Calculated properties

We ran HSEsol on an atomically thin sheet of Mo3Te2Se4 (remark: doubtful: it includes the strain energy of another functional's geometry) and found that its E_mix (reference: MoTe2 and MoSe2 sheets of the same type) is 8.274 meV atom⁻¹.